PBE+D3(BJ) run on ReVSe₄ in P6̄m2, on the lattice of MoReSe4 finished: net magnetic moment = 0.16 μB per atom